Calculations on ordered Hf0.5Zr0.5NbO4 in Pm (under uniaxial strain of +0.75% in the [001] direction) with MACE-MPA-0 (machine-learned potential) yield a cell volume per atom of 11.4 Å³/atom.
With AM05, we obtain for aluminate sodalite Cd4Al6O12S an electron band mass of 0.36 mₑ.
With HSE06, we obtain for a nanosheet of MoSnSSe3 a calculated band-gap energy of 0.00 eV.
Calculations on CoCu in P3m1 (under biaxial strain of -1.5% in the (0001) plane) with PBE yield a calculated band-gap energy of 0.00 eV.
With r2SCAN, we obtain for ordered CsPbBr0.5Cl2.5 in I4/mmm an E_form of -1.73 eV/atom.
Calculations on ordered Mg0.5Cd0.25Zn0.25O in P4/mmm with SevenNet-l3i5 (machine-learned potential) yield an elastic stiffness coefficient c44 of 73.10 GPa.
With PBE, we obtain for a nanosheet of SnI2 (in the GeI2 lattice) an ionization potential of 5.62 eV.
Calculations on LuNbO4 in P2/c (under biaxial strain of +1.5% in the (001) plane) with PBEsol yield a strain energy of 4.015 meV atom⁻¹ and a direction-averaged in-plane stress σ_ip (positive for tension) of 3.866 GPa.
With LDA, we obtain for Sn5ZnO6 in Pmm2 a calculated E_g^dir of 1.383 eV.
Calculations on Pb5Sn2S5Se2 in R3m (under biaxial strain of +1.5% in the (10-10) plane) with LDA yield a strain energy of 3.320 meV atom⁻¹ and a direction-averaged in-plane stress σ_ip (positive for tension) of 1.362 GPa.
With HSE06, we obtain for tetragonal BaTiO3 in P4mm (+1.6% uniaxial strain along [001]) a calculated band-gap energy of 3.25 eV. In experiments on unstrained BaTiO3 (P4mm), the band gap is 3.4 eV (bulk).
With PBE, we obtain for ordered Hf0.25Zr0.75O2 in Immm a ρ of 6.183 g/cm³, a mean nearest-neighbour (NN) spacing of 2.104 Å, a lattice constant a of 6.512 Å, a lattice constant b of 6.914 Å, a length of lattice vector c of 6.922 Å and an average Zr-site bond length (6 nearest neighbors) of 2.117 Å.
With HSE06, we obtain for ordered CdS0.5Se0.5 in P3m1 (P3m1 ordered phase, 50% dissimilar pairs) a calculated band-gap energy of 1.80 eV.
Calculations on Cu2ScAlO4 in P-6m2 with PBEsol yield a calculated band-gap energy of 1.89 eV.
With LDA, we obtain for BaPd2CSe in P4mm an E_form of -0.25 eV/atom.
With LDA, we obtain for a nanosheet of Zr2SnPtSe8 (+1.6% uniaxial strain along the shortest lattice vector) a CBM depth below vacuum of 5.40 eV.